First-principles data

When a cobalt dopant on a platinum site (next to 3 Al and 6 Hf) in intermetallic HfPtAl in P-62m (substituted fraction x = 1/9) is calculated with GGA-PBEsol, the density of states N(E) averaged over approximately EF ± 0.4 eV is 0.371 states/eV per atom.